Simulation summary

WIr3Ga2 (P4/mmm, #123)
functional: r2SCAN meta-GGA
V/N: 14.2 Å^3/atom

Ba3Al2Si4 (C2/m, #12)
functional: r2SCAN meta-GGA
V/N: 26.2 Å^3/atom

Hf3NiGa2Al3 (P-62m, #189)
functional: r2SCAN meta-GGA
V/N: 16.5 Å^3/atom

ScMg3Pd12 (P4/mmm, #123)
functional: r2SCAN meta-GGA
V/N: 15.3 Å^3/atom

Ni3Pt2 (Fdd2)
functional: r2SCAN meta-GGA
V/N: 12.8 Å^3/atom

HfZrRuRh (F-43m)
functional: r2SCAN meta-GGA
V/N: 17.2 Å^3/atom

YAgAuZn (F-43m, #216)
functional: r2SCAN meta-GGA
V/N: 19.4 Å^3/atom

RbK2Te3 (Cmcm, #63)
functional: r²SCAN+rVV10
V/N: 43.2 Å^3/atom